Simulation summary

Gd1 K1 S2 (space group R-3m, rhombohedral), (10-14) face, S-terminated, with KGd beneath, from the bulk band edges / r2SCAN+rVV10 / EA 2.46 eV
GeSi15 (space group P-1), (21-1) surface, ending in GeSi15 over GeSi15, from the bulk band edges / DFT (r2SCAN) / EA 4.34 eV
Ni4 Sb4 Ti3 (space group I-42m, tetragonal), (110) face, Ni-terminated, with Ti2Sb2 beneath, from the bulk band edges / DFT (r2SCAN) / EA 3.95 eV
Ga2Te5 (digallium pentatelluride) (space group I4/m, tetragonal), (100) face, Te-terminated, with Te and Ga2Te beneath, from the bulk band edges / hybrid DFT (HSE06) / EA 4.40 eV
Al1 Cs6 K3 Sb4 (space group P63/mmc, hexagonal), (10-12) face, terminated by a half layer of Cs, with Sb, 2 K, Cs, 2 Cs, K, Al, 2 Cs, 2 Sb and 2 Sb beneath, from the bulk band edges / hybrid DFT (HSE06) / EA 0.98 eV
K1 Sb1 Zn1 (space group P63/mmc, hexagonal), (0001) face, terminated by a half layer of K, with ZnSb beneath, from the bulk band edges / hybrid DFT (HSE06) (remark: The ionisation energy lies outside the usual range, so it may be wrong) / EA 0.21 eV
Ca2RuO4 (dicalcium ruthenate) (space group Pbca, orthorhombic), (001) face, O-terminated, with Ca beneath, from the bulk band edges / hybrid DFT (HSE06) / EA 1.64 eV
cryolite-type sodium hexafluoroscandate, (001) face, NaF-terminated, with F beneath, from the bulk band edges / DFT (r2SCAN) / EA 0.21 eV
La3 Mo1 O6 (space group R-3, rhombohedral), (21-34) face, LaO-terminated, with LaO and O beneath, from the bulk band edges / r2SCAN+U / EA 0.32 eV
BaAs2O6 (space group C2/c), (021) surface, ending in 3 O over O, from the bulk band edges / DFT (r2SCAN) / EA 3.72 eV
Bi2 Ca1 F12 (space group P-1, triclinic), (010) face, terminated by 2 F, with Bi, 4 F and Ca beneath, from the bulk band edges / r2SCAN+rVV10 / EA 8.03 eV
Na1 S7 Si1 Y3 (space group P63, hexagonal), (11-20) face, terminated by a half layer of Na2Si2S2, with 2 S beneath, from the bulk band edges / hybrid DFT (HSE06) / EA 3.15 eV
Ag2 F4 O2 Ru1 (space group C2/m, monoclinic), (110) face, F-terminated, with Ag beneath, from the bulk band edges / r2SCAN+rVV10 / EA 5.70 eV
Ba1 Cu1 Dy1 Te3 (space group Cmcm, orthorhombic), (001) face, terminated by a half layer of BaCuTe, with Te beneath, from the bulk band edges / hybrid DFT (HSE06) (remark: 4f levels left out) / EA 3.55 eV
Ag2 O4 Si1 Zn1 (space group Pc, monoclinic), (011) face, terminated by a half layer of Ag, with Ag and O beneath, from the bulk band edges / DFT (r2SCAN) / EA 4.49 eV
MgTiIrAl (space group F-43m), (100) surface, ending in half a plane of TiAl over MgIr, from the bulk band edges / DFT (r2SCAN) / EA 2.43 eV
Ir3 Si5 (space group P21/c, monoclinic), (10-1) face, terminated by 4 Si, with Ir beneath, from the bulk band edges / DFT (r2SCAN) / EA 3.97 eV
CuAlTeSe (space group Cc), (110) surface, ending in Se over Al, Se and Al, from the bulk band edges / DFT (r2SCAN) / EA 3.70 eV
Na2 S2 Zn1 (space group Ibam, orthorhombic), (010) face, Na-terminated, with S beneath, from the bulk band edges / DFT (r2SCAN) / EA 1.86 eV
Br1 Re3 S4 (space group P21/c, monoclinic), (010) face, S-terminated, with S and ReBr beneath, from the bulk band edges / hybrid DFT (HSE06) / EA 4.07 eV
Ga2 Se1 Si1 (space group I-42d, tetragonal), (101) face, terminated by a half layer of Ga, with Se beneath, from the bulk band edges / DFT (r2SCAN) / EA 3.60 eV
hexagonal WSi2 (space group P6222), (10-10) surface, ending in 2 Si over Si, from the bulk band edges / hybrid DFT (HSE06) / EA 4.10 eV
trirutile nickel tantalate, (001) face, terminated by a half layer of NiO2, with TaO2 beneath, from the bulk band edges / r2SCAN+U / EA 3.23 eV
Au2 Ba1 O16 S4 (space group C2/m, monoclinic), (100) face, terminated by 2 O, with S2O2 beneath, from the bulk band edges / DFT (r2SCAN) / EA 6.53 eV
Cu2GaAlS4 (space group I-4), (110) surface, ending in CuGaS2 over CuAlS2, from the bulk band edges / hybrid DFT (HSE06) / EA 3.54 eV
B2 Ga2 O7 Rb2 (space group P21/c, monoclinic), (010) face, O-terminated, with 2 O beneath, from the bulk band edges / hybrid DFT (HSE06) / EA 1.97 eV
Cs4 F10 Zn3 (space group Cmce, orthorhombic), (111) face, CsF2-terminated, with CsF beneath, from the bulk band edges / hybrid DFT (HSE06) / EA 0.31 eV
Se5 Te1 (space group C2, monoclinic), (100) face, terminated by 2 Se, with TeSe beneath, from the bulk band edges / hybrid DFT (HSE06) / EA 4.05 eV
Ag1 Ga1 Ge1 O4 (space group I-4, tetragonal), (112) face, terminated by a half layer of O, with 2 O and AgGaGe beneath, from the bulk band edges / DFT (r2SCAN) / EA 5.69 eV
MgCd4Te5 (space group I-4m2), (100) surface, ending in MgCd4Te5 over MgCd4Te5, from the bulk band edges / r2SCAN+rVV10 / EA 4.16 eV
Be3N2 (beryllium nitride) (space group Ia-3, cubic), (110) face, Be2N-terminated, with Be2N2 beneath, from the bulk band edges / DFT (r2SCAN) / EA 1.39 eV
NiV4S8 (space group C2/m), (31-2) surface, ending in half a plane of S over S and V, from the bulk band edges / DFT (r2SCAN) / EA 5.33 eV